## Ca6SiCO2 (Fm-3m)
PBE results
volumetric mass density: 2.616 g/cc
mean NN distance: 2.506 Å
lattice parameter a: 9.258 Å
average distance between Si and its 12 nearest neighbours: 3.273 Å
average distance between C and its 12 nearest neighbours: 3.273 Å

## (100) monoclinic TaHf$_{2}$C$_{3}$ surface (C2/m, monoclinic), film thickness 13.6 Å
PBEsol results
remark: doubtful: the k-mesh, or the interpolation on it, may be too coarse
average DOS within approximately ±0.2 eV of the Fermi level: 0.179 states/eV per atom

## (10$\bar{1}$0) trigonal Al$_{2}$YN$_{3}$ surface (P$\bar{3}$m1, trigonal), film thickness 8.1 Å
PBEsol results
specific surface energy: 2.9 J m⁻²

## (110) zincblende SiGe surface (F$\bar{4}$3m, cubic), 6.0 Å thick hydrogen-passivated film
PBE results
calculated lowest direct band-gap energy E$_{dir}$: 1.546 eV

## (111) CaF2-type Al$_{2}$Pt surface, film thickness 3.4 Å
revPBE results
calculated band gap E$_{g}$: 0.0 eV
observed: bulk Al2Pt (Fm-3m): band gap 0 eV (a metal, no gap)

## (11$\bar{2}$0) WC-type TaN surface, film thickness 7.3 Å
r2SCAN results
remark: doubtful: it includes the strain energy of another functional's geometry
specific surface energy: 3.4 J m⁻²

## hexagonal Sn$_{3}$Ge$_{3}$P$_{5}$N$_{3}$ (P$\bar{6}$, hexagonal)
r2SCAN results
average DOS within approximately ±0.4 eV of the Fermi level: 0.172 states/eV per atom

## LiAu3 (Pm-3m), (111) surface, 6.9 Å film
PBE results
remark: doubtful
average DOS within approximately ±0.2 eV of the Fermi level: 0.396 states/eV per atom